Simulation summary

According to r²SCAN+rVV10, the reaction Si-CH3 + HCl → Si-Cl + CH4 of one molecule with one Si-CH3 bond in Si30C10O55H30 supercell representing OSG (SiCOH) with 1 terminal methyl per 3 Si (at one 1.84 Å bond picked as typical, with the attacked Si bonded to 3 O and 1 C, and the leaving C to 3 H and 1 Si at angles of 107°, 113° and 114° to the bond, in the product) (remark: the glass is a bond-switching model) has a Si–Cl distance (attacked atom to the molecule's Cl) of 2.03 Å. At the LAK ΔSCF on r²SCAN geometries level, a Ga atom (with a share of the trapped electrons; neighbours O at 1.85, 1.92 and 1.95 Å; nearest metal In at 2.62 Å; 2.16 Å from the defect) at an O vacancy holding one H (charge -1; as H on metal; the missing O was bonded to 1 In, 1 Ga and 2 Zn; nearest metals Zn at 1.8 Å, In at 2.0 Å, Ga at 2.2 Å, Zn at 2.3 Å and In at 3.4 Å) in amorphous InGaZnO4 quenched at 270 K/ps (remark: not checked against measurements; a learned potential made the glass; it may ionize in a larger cell; metals trap two of the electrons, and in HSE06 such forms are almost never as stable as charge +1; includes a lasting rearrangement of the glass; without the cell's charged background, about 0.2 eV higher per unit of positive charge) shows a Ga 2p chemical shift in binding energy, referenced to the average of all Ga sites in the defect-free film of -0.72 eV. At the r²SCAN with HSE06 band edges level, interstitial Ag in monoclinic ZrO2 (space group P21/c) (in the growth that favours it most, with chemical potentials relative to the elements of 0 eV for Ag) (remark: a lower state may be missing; not checked against measurements) shows a ΔEf(q = +2) with the Fermi energy at the VBM of -0.41 eV, a ΔEf(q = +1) with the Fermi energy at the VBM of 1.28 eV, a ΔEf(q = 0) with the Fermi energy at the VBM of 5.85 eV, a ΔEf(q = -1) with the Fermi energy at the VBM of 10.22 eV and a defect formation energy at mid-gap of 3.88 eV. According to r²SCAN+rVV10//rev-vdW-DF2, TiSi2(011) (space group Fddd) (outer planes as cut: Ti2/Si2/Si2/Ti2 at depths of 0.0/1.0/2.0/3.0 Å, axes: 4.8 × 8.3 × 8.5 Å) (remark: not checked against measurements) has a γ_surf (at mid-range chemical potentials) of 3.05 J m-2.